formula & symmetry & system & functional & remark & result \\
\hline
cesium metatantalate (CsTaO$_3$) & Pm$\bar{3}$m, #221 & - & vdW-DF3-opt1 & - & effective mass of electrons 0.40 mₑ \\
silver(I) cyanide (AgCN) & R3m, #160 & biaxially strained by -1% in the (11$\bar{2}$0) plane & mTASK & - & effective mass of electrons 0.68 mₑ \\
La2NiO4 & Cmce & at 10 GPa & PBEsol+DMFT & - & largest persistent d-electron local moment in the paramagnet 1.768 Bohr magnetons; max. instantaneous d moment 1.842 Bohr magnetons \\
sodium hydroselenide (NaHSe) & C2/m, #12 & - & M06-HF & doubtful & imaginary refractive index (193 nm) 0.000 \\